formula & space group & theory & average volume per atom [Å^3/atom] \\
\hline
BaCdAlSi2 & P3m1 & MACE-MPA-0 (machine-learned potential) & 26.4 \\